Computed values

1. Nb6PdRh (space group Pm-3): DFT (PBEsol) K0 212 GPa
2. TaCu3 (space group Pm-3m): rVV10 K0 157 GPa
3. Cd2Zn2S3Se (space group Amm2): DFT (PBEsol) K0 66 GPa
4. tetragonal AgCsS (space group P4/nmm, tetragonal): MACE-MPA-0 (machine-learned potential) K0 20 GPa
5. orthorhombic Al2MgNi (space group Cmcm, orthorhombic): DFT (PBEsol) K0 93 GPa
6. tetragonal Ga4SSn2Te (space group I-4, tetragonal): PET-MAD-S 1.6 (machine-learned potential) K0 42 GPa
7. rhombohedral C2Ge5Si6Sn (space group R3m, rhombohedral): MACE-MPA-0 (machine-learned potential) K0 83 GPa
8. tetragonal Al2CuPd (space group P4/mmm, tetragonal): DFT (PBEsol) K0 153 GPa
9. hexagonal AlCaCu (space group P-62m, hexagonal): DFT (PBEsol) K0 62 GPa
10. trigonal BaO8Si2Sr2Zn (space group P-3m1, trigonal): rigid-ion Morse (force field) K0 92 GPa
11. tetragonal BHfRh2Ru (space group P4/mmm, tetragonal): DFT (PBEsol) K0 253 GPa
12. AuRhO2 (space group P63/mmc): N12 K0 182 GPa
13. K2BeO2 (space group I4/mmm): DFT (PBEsol) K0 36 GPa
14. Sc6OsRu3Au2 (space group I4mm): DFT (PBEsol) K0 147 GPa
15. orthorhombic CoHfNiSc (space group Amm2, orthorhombic): hybrid DFT (HSE06) K0 135 GPa
16. monoclinic Ba2PbS3SrTe (space group Pm, monoclinic): PET-MAD-S 1.6 (machine-learned potential) K0 40 GPa
17. rhombohedral CaGe2Ir (space group R-3m, rhombohedral): hybrid DFT (HSE06) K0 88 GPa
18. V5Si (space group Cmmm): PET-OMat-S (machine-learned potential) K0 184 GPa
19. monoclinic Al3InSe3Te (space group Cm, monoclinic): HSE06+D3(BJ) K0 33 GPa
20. tetragonal In3Rh4Ti (space group P4/mmm, tetragonal): DFT (PBEsol) K0 185 GPa
21. tetragonal MgNb2Ru3 (space group P4/mmm, tetragonal): PET-OMat-S (machine-learned potential) K0 163 GPa
22. ZrTiSi2 (space group Pmn21): DFT (PBEsol) K0 153 GPa
23. tetragonal AuIn4Ni (space group P4/mmm, tetragonal): PET-OMAD-S (machine-learned potential) K0 78 GPa
24. cubic AsHf3Ta (space group Pm-3m, cubic): hybrid DFT (HSE06) K0 128 GPa
25. Cu2TeI2Br4 (space group P-1): rVV10 K0 19 GPa
26. trigonal Ir2O6Sr (space group P-31m, trigonal): DFT (r2SCAN) (remark: doubtful) K0 104 GPa
27. orthorhombic Al2Co3InIr3Sc3 (space group Imm2, orthorhombic): PET-OMat-S (machine-learned potential) K0 163 GPa
28. tetragonal Fe2MgY3 (space group P4/mmm, tetragonal): hybrid DFT (HSE06) (remark: doubtful: it relaxed to a cell whose proportions differ from the given one's by over 8%) K0 51 GPa
29. trigonal AgAl5 (space group P-3m1, trigonal): DFT (PBEsol) K0 89 GPa
30. trigonal NbP2Sb2Ti3 (space group P3m1, trigonal): DFT (PBEsol) K0 132 GPa
31. cubic Ba2GaO6Ta (space group Fm-3m, cubic): hybrid DFT (HSE06) K0 172 GPa
32. tetragonal MgO5Zn4 (space group I4/m, tetragonal): SevenNet-l3i5 (machine-learned potential) K0 166 GPa